Calculated properties

Crystal & Space group & Case & Functional & Result \\
\hline
HfSnO4 & P-4m2 & - & GW (G₀W₀@PBE) & calculated band gap E_g 2.90 eV \\
InGaSe2 & - & 2D slab & r2SCAN meta-GGA & lattice parameter along the a axis 3.895 Å; average nearest-neighbor distance ⟨d_NN⟩ 2.562 Å; thickness between the outermost atoms 5.070 Å \\